| Formula | Space group | System | Functional | e²qQ/h of ⁴⁷Ti [MHz] | ∫(ρ↑ − ρ↓) dV over the atom's Voronoi cell [electrons] |
|---|---|---|---|---|---|
| anatase TiO2 | I41/amd | Ge on Ti's site, charge +1, spin 1/2, about Cs symmetry, nucleus: Ti with 6 O at 1.87 to 2.30 Å, 2.3 Å from the atom with the most spin | r2SCAN on HSE06 geometries | 26.0 | -0.011 |